Simulation summary

Task: estimate the r2SCAN+rVV10 result for a RuAl/Hf₀.₅Zr₀.₅O₂/RuAl capacitor (polar Pca2_1 (001) film, (110) electrodes, short-circuited) (8 cation planes thick, ordered alloy, CsCl-type RuAl strained to fit the film, abrupt single-domain model, polarization counted from cubic fluorite, with 1 O added for each outermost cation at its top interface, polarized toward the top interface) (remark: not checked against measurements).
Answer: Pz(film center)/Pz(bulk) 98 %

Task: estimate the ωB97M-V/C-PCM//B3LYP-D4 result for Si-Ge bond breaking by HF(aq) in SiGe modeled as a SiH₂(GeH₃)-GeH₃ cluster (1 additional explicit water molecule(s), etchant 1 mol/L, associative pathway) (remark: this method missed its lab check; no saddle was found, so a constrained structure stands in for it; in ωB97M-V/SMD it lies below a neighboring minimum, so is no barrier from that side).
Answer: ΔG at 25 °C from the separated reactants to the first transition state (Si–F bond formation with hydrogen transfer) 155.5 kJ/mol

Q: What does rev-vdW-DF2 give for an ordered monolayer of the phosphonic acid C11H23O3P (R-PO(OH)2 → RPO3H* + H*, R = undec-10-enyl, H* on a surface anion) on clean monoclinic WO₃(001) (Γ = 3.69 molecules nm⁻², 2/cell) (remark: this kind of calculation missed its lab check; such tilts were far too large; protons moved, so the layer isn't quite the equation's product)?
A: The mean chain tilt from the substrate normal is 48.5 deg.

Task: estimate the r2SCAN-D4/SMD//B3LYP-D4 result for the aqueous cleavage of the Ge-O bond of Ge(GeH3)(OH)2-OGeH3 (a cluster model of germanium's native oxide) by water (neat H₂O, associative path, 3 added explicit H₂O) (remark: this method missed its lab check).
Answer: G_rel of the reactant complex (RC) at 25 °C, with the infinitely separated reactants set to zero 11.2 kJ/mol, ΔG_TS1 vs. isolated reactants (Ge–O bond making plus 2 H transfers, T = 25 °C) 74.3 kJ/mol, Gibbs free energy of the intermediate (adduct) relative to the separated reactants at 25 °C 37.7 kJ/mol and G_rel of the product complex (25 °C, reference: infinitely separated reactants) 16.8 kJ/mol

Q: What does PBEsol on r2SCAN geometries give for Pt on Ti's site at the top of the slip by 1/3[-12-10] on (10-10) in Ti (space group P63/mmc) (remark: not checked against measurements)?
A: The segregation energy at the site closest to the fault plane (negative = bound) is -0.072 eV and the E_seg at the most stable site near the fault, negative for binding is -0.297 eV.

Q: What does r2SCAN molecular dynamics give for the recoil ejection of OSiF3 from the surface of α-cristobalite SiO2(101) with 4.9 F per nm², then modified (O replaced by 2 F: 3.7 per nm²) (one run with OSiF₃ recoiling as a unit at an initial 13.1 eV along the outward normal, bound to the surface by 1 O–Si bond, its O starting 2.54 Å below the uppermost atom, 1.63 nm² supercell at 0 K)?
A: The restoring force on OSiF₃ at 134.38 fs is 0.13 eV/Å.

Q: What does LAK on r2SCAN geometries give for a Zn atom (bonded to 3 O; 2.57 Å from the defect) at interstitial H (charge -1; as a hydroxyl; nearest metals Zn at 2.5 Å, Zn at 2.5 Å, Zn at 2.5 Å, Zn at 2.6 Å and Zn at 3.1 Å) in a-InZnO (In:Zn = 1:5) (remark: such values missed their lab check; a learned potential made the glass; it may ionize in a larger cell; metals trap two of the electrons, and in HSE06 such forms are almost never as stable as charge +1)?
A: The ⁶⁷Zn quadrupole coupling C_Q (eQV_zz/h) is 11.4 MHz.

Q: What does HSE06 hybrid DFT give for near-interfacial O_i defect in an a-HfO₂/a-SiO₂ stack (1.0 Å into the amorphous HfO2 from interface 2, bonded to 2 Hf + 1 O at charge +2, bonded to 2 Hf + 1 Si at charge -2, Fermi level at the VBM of amorphous HfO2, against O2 molecules) (remark: one site in one model; the defect moves or rebonds away from this site; not converged with the cell's size; not checked against measurements)?
A: The defect formation energy in charge state -2 is 5.06 eV.